Computed values

Q: What does DFT (PBEsol) give for monoclinic Ge$_{6}$SnSi$_{3}$C$_{6}$ (space group Pm) (remark: doubtful: the gap is so narrow that the bands may be inverted)?
A: The hole eff. mass (directional harmonic avg.) is 0.490 m0.

Task: estimate the HSE06 hybrid DFT result for the point defect $\mathrm{Co_{Pd}}$ in tetragonal PdMnNb$_{2}$ (space group P4/mmm) (site fraction 1/8).
Answer: substitution energy E$_{sub}$ 1.93 eV

Task: estimate the r2SCAN meta-GGA result for trigonal Pb$_{2}$MgS$_{2}$Se (space group P3m1).
Answer: unit cell dimension a 4.081 Å and cell length c 10.22 Å

Q: What does DFT (PBEsol) give for Pt5Cu6Zn (space group Immm) (remark: without LO-TO splitting)?
A: The highest-frequency Γ mode without LO–TO splitting is 237 cm-1.

Task: estimate the r²SCAN+rVV10 result for an atomically thin sheet of monoclinic AsSe$_{2}$ (space group C2/m) (1L nanosheet).
Answer: ionisation energy 5.18 eV

Q: What does HSE06 hybrid DFT give for the hexagonal BaGeAs(11$\bar{2}$0) surface (space group P$\bar{6}$m2) (13.7 Å thick film) (remark: doubtful: it includes the strain energy of another functional's geometry)?
A: The surface energy per unit area is 0.09 J/m^2.

Q: What does HSE06 hybrid DFT give for Ti5V3N2 (space group I4/mmm)?
A: The calculated band gap is 0.00 eV.

Q: What does r²SCAN+SOC give for MgCdHg2Te4 (space group R3m) (remark: doubtful: it includes the strain energy of another functional's geometry)?
A: The E$_{form}$ is -0.51 eV per atom.